{"compound": "HgP₂Rb₄", "space_group": "R3̄m, No. 166", "method": "vdW-DF-cx", "K0 [GPa]": 20}
{"compound": "BiP₄S₄Sb₃", "space_group": "P1, No. 1", "method": "rVV10", "volume per atom [Å3/atom]": 27.2}
{"compound": "HgInPdPt", "space_group": "Pmmm, No. 47", "method": "DFT (r2SCAN)", "density of states within about 0.2 eV of the Fermi energy [states/eV per atom]": 0.412, "mean magnitude of the group velocity on the Fermi surface [10⁵ m/s]": 7.223}
{"compound": "ordered In₀.₂₅Al₀.₇₅S", "space_group": "P6₃mc, No. 186", "system": "(0001)-plane biaxial strain: +2%", "method": "rev-vdW-DF2", "volume per atom [Å3/atom]": 23.5}